Calculated properties

PET-MAD-S 1.6 (machine-learned potential) predicts that Th₅Sb₃ (space group P6₃/mcm) (at 8 gigapascals) has an atomic volume of 27.0 Å³ per atom.
PBE+D3(BJ) predicts that W₃MoSe₈ (space group Imm2) ((010) biaxial strain, ε = -2%) has a strain energy of 12.11 meV/atom and an avg. in-plane stress (+ = tension) of -4.971 GPa.
LDA predicts that FeTe₂ (space group P3̄m1) (remark: not the ground state) has a net spin moment of 0.37 Bohr magnetons per atom.
SCC-DFTB (tight binding) gives Ag (space group Fm3̄m) (at 6 gigapascals) a N(E) within ~0.2 eV of E_F of 0.322 states/eV per atom and a Fermi-surface average of v_F of 11.97 10⁵ m/s.
RPBE predicts that Pt₄GeSi₃ (space group Pm) (at 16 gigapascals) has a N(E_F) of 0.216 states/eV per atom.
PBEsol gives Hf2ZrTi3N6 (space group Cm) (-2% biaxial strain in the (001) plane) an atomic volume of 10.3 Å³ per atom.
PBE predicts that Cd₃HgO₄ (space group Pm3̄m) has a formation energy from the elements of -0.79 eV/atom.
PET-OMAD-S (machine-learned potential) gives osbornite (TiN) (+1% axial strain in the [110] direction) a strain energy of 1.089 meV/atom and a uniaxial stress (tension positive) of 3.755 GPa.